formula & symmetry & case & method & remark & direction-averaged initial slope dρ_H/dB of the ordinary Hall resistivity at 295 K (negative if electron-like) [×10⁻¹⁰ m³/C] \\
\hline
Sr3Ge2N2 & P21/m & r2SCAN structure, axes b < a < c & LAK + Boltzmann transport with a constant mean free path & the same calculation in r2SCAN missed its lab check; so anisotropic that a polycrystal's value can lie far from the mean; numerically unsure, as it hardly conducts in one direction & 3.14 \\